| crystal | space group | system | theory | remark | result |
|---|---|---|---|---|---|
| Ba2CaO4Sr | P2/m, No. 10 | [100], [010] shear strain component = +5.4% | DFT-PBEsol | - | average electronic part of the relative permittivity 4.183; isotropically averaged refractive index n(λ → ∞) 2.045 |
| RbCd2BO3Br2 | R32 | - | DFT-PBEsol | - | average electronic part of the relative permittivity 2.727; isotropically averaged refractive index n(λ → ∞) 1.651; birefringence (n_e − n_o) 0.036 |
| O2S3Sb2Sr2 | C2/m, No. 12 | (001) biaxial strain, ε = +2.4% | DFT-PBEsol | doubtful | average electronic part of the relative permittivity 9.108; isotropically averaged refractive index n(λ → ∞) 3.018 |
| Cs2F5OSb | I4mm, No. 107 | - | DFT (LDA) | - | average electronic part of the relative permittivity 2.206; isotropically averaged refractive index n(λ → ∞) 1.485; birefringence (n_e − n_o) 0.010 |
| dilithium peroxide | P4_2/mnm, No. 136 | pressurized to 6 GPa | DFT-PBEsol | - | average electronic part of the relative permittivity 2.709; isotropically averaged refractive index n(λ → ∞) 1.646; birefringence (n_e − n_o) -0.157 |
| GeLi2O4Rb2 | C2/m, No. 12 | - | DFT-PBEsol | - | average electronic part of the relative permittivity 3.706; isotropically averaged refractive index n(λ → ∞) 1.925 |
| AsInLi2S4 | I-42m, No. 121 | - | DFT-PBEsol | doubtful: two programs disagree under PBEsol | average electronic part of the relative permittivity 12.09 |
| Al4C2SSe | I-4, No. 82 | [100], [001] shear strain component = +5.4% | DFT-PBEsol | doubtful | average electronic part of the relative permittivity 7.113; isotropically averaged refractive index n(λ → ∞) 2.667 |